InZr₄C₂S (#187) was studied in r²SCAN, where its magnetic moment equals 0.00 μB per atom.
Within r²SCAN, MoSrO₄ (#141) is found to have a magnetic moment of 0.00 μB per atom.
Within PBEsol, InCa₂N (#63) is found to have a magnetic moment of 0.00 μB per atom.
Within r²SCAN, CdCa₂P₂ (#36) is found to have a magnetic moment of 0.00 μB per atom.